DFT results

Formula, Space group, Method, ΔHf [eV per atom]
triclinic TcH3C2O2Cl2, No. 2, r²SCAN+rVV10, -0.8